Computed values

When the cesium hafnium chloride Cs$_2$HfCl$_6$ (Fm$\bar{3}$m, No. 225) is calculated with r2SCAN+rVV10, the shear modulus is 8 GPa and the Young's modulus is 21 GPa.